DFT results

## ordered NbBr₃.₅Cl₀.₅ (space group Cm)
r2SCAN+rVV10 results
mean Nb-site bond distance (CN = 7): 2.626 Å